TASK run on Se vacancy near the interface of amorphous HfO2 on monolayer WSe2, 1.6 Å deep in single-layer WSe₂ (interface 1), W-coordinated site, CN = 3 (remark: one site in one model; shallow levels aren't counted) finished: energetically favoured charge state with the Fermi level at the valence-band maximum of single-layer WSe₂ = 0.00 e, lowest-energy charge state when the Fermi level is at the conduction band edge of the WSe₂ monolayer = -1 e